Within GGA-PBE, C4Fe3Ru (R3, No. 146) (remark: doubtful: the gap is so narrow that the bands may be inverted) is found to have a direction-averaged hole mass m_h (harmonic mean) of 1.525 m0.
Within GGA-PBE, Ge4Si3Ti (P-43m, No. 215) is found to have a direction-averaged hole mass m_h (harmonic mean) of 7.274 m0, a G_Hill of 22.67 GPa, a Young's modulus E in the Hill approximation of 61.07 GPa, an elastic stiffness c11 of 92.19 GPa and an elastic stiffness c12 of 53.48 GPa.